Simulation summary

| compound | symmetry | system | theory | result | measured |
|---|---|---|---|---|---|
| tetragonal hafnia(1 0 0) | - | 5.3 Å film | PBE0@PBE | calculated direct band gap 4.860 eV | bulk HfO2 (phase not stated): smallest direct gap 5.9 eV |
| Au | Fm-3m | (110) surface, 7.2 Å film | r2SCAN+SOC | calculated band gap 0.00 eV | bulk Au (Fm-3m): band gap 0 eV (a metal, no gap) |